Calculated properties

We ran DFT-r2SCAN on TlGa3Al2N6 in P3m1 and found that its theoretical density is 6.399 g/cm3, its nearest-neighbor distance averaged over all atoms is 1.941 Å, its cell parameter a is 3.218 Å, its length of lattice vector c is 15.96 Å and its mean N-site bond distance (CN = 4) is 1.984 Å.
When ordered GeSe0.8Te0.2 in I4/mmm is calculated with DFT (LDA) (remark: doubtful: the gap is so narrow that the bands may be crossed or inverted), the theoretical smallest direct gap is 0.065 eV.
We ran DFT-PBEsol on Mn5Os in Cmmm (remark: doubtful) and found that its enthalpy of formation is 0.0 eV/atom.
We ran WC on In2AlNAs2 in P3m1 and found that its electronic density of states near the Fermi level (within about 0.2 eV) is 0.104 states/eV per atom.
When SrSe2 in C2/c is calculated with DFT-HSE06, the theoretical smallest direct gap is 1.543 eV.
When KInRuH6 in P312 is calculated with DFT-PBEsol (remark: without LO-TO splitting), the highest-frequency Γ mode without LO–TO splitting is 1972 cm^-1.
When ordered Sn0.5Si0.5O2 in Cmmm ((001) in-plane biaxial strain of -4.5%) is calculated with SevenNet-l3i5 (machine-learned potential), the total energy per atom referenced to zero strain is 41.08 meV/atom and the average in-plane stress (tensile positive) is -13.23 GPa.
When AlB2P3 in P3m1 (at p = 7.5 GPa) is calculated with DFT-HSE06, the electronic density of states near the Fermi level (within about 0.4 eV) is 0.077 states/eV per atom.